Calculations on the (100) surface of Sc4SbTe3 [I4/mmm] (14.5 Å film) with r2SCAN meta-GGA yield a near-Fermi-level density of states (DOS, window half-width ≈ 0.2 eV) of 0.620 states/eV per atom.